Task: estimate the r²SCAN result for trigonal V<sub>2</sub>N<sub>3</sub> (P-3m1) (remark: the magnetic order is undecided).
Answer: total magnetic moment per atom 0.20 μ_B/atom

Task: estimate the GGA-PBE result for Na2CrS2 (Cmc21).
Answer: total magnetic moment per atom 0.00 μ_B/atom

Q: What does r²SCAN+rVV10 give for monoclinic PbAgI<sub>3</sub> (P2<sub>1</sub>/m)?
A: The total magnetic moment per atom is 0.00 μ_B/atom.

Q: What does r²SCAN give for orthorhombic PaInRb<sub>2</sub>O<sub>5</sub> (Ima2)?
A: The total magnetic moment per atom is 0.00 μ_B/atom.